Calculated properties

transition-state theory on r2SCAN+rVV10 run on a-HfO2 with an OH site density of 6.7 sites/nm², methoxo(methyl)bis(methylcyclopentadienyl)hafnium adsorbed on a full inhibitor layer of ethanol (bound by EtOH + OH* → C2H5O* + H2O; 5.9 per nm²), less one molecule per cell,, 1.19 nm² cell, gas at 10 Pa (remark: not checked against measurements; one patch of a glass that a learned potential made; with estimated vibrations) finished: log10 of the equilibrium fractional coverage by the intact molecule, ignoring reactions (250 °C) = -6.6
transition-state theory on rev-vdW-DF2//r2SCAN+rVV10 run on clean W(110), W(CO)6 adsorbed on a full inhibitor layer of (dimethylamino)trimethylsilane (bound by SiMe3(NMe2) → SiC5H14N* + ½ H2; 2.0 per nm²), 1.48 nm² cell, gas at 10 Pa (remark: not checked against measurements; with estimated vibrations) finished: log10 of the equilibrium fractional coverage by the intact molecule, ignoring reactions (250 °C) = -9.9
transition-state theory on r2SCAN+rVV10 run on pristine TiN(100), Mo(CO)6 adsorbed on a full inhibitor layer of aniline (bound by aniline → C6H6N* + ½ H2; 4.5 per nm²), 1.78 nm² cell, gas at 10 Pa (remark: not checked against measurements; with estimated vibrations) finished: log10 of the equilibrium fractional coverage by the intact molecule, ignoring reactions (250 °C) = -10.3